compound; symmetry; system; functional; result
LaSn3S6; P21/m; 119Sn Mössbauer spectrum; r2SCAN+rVV10; average isomer shift relative to CaSnO3 or SnO2 2.43 mm/s
CsCm2Ti2NbO10; Cm, no. 8; -; HSE06; theoretical bandgap 3.1 eV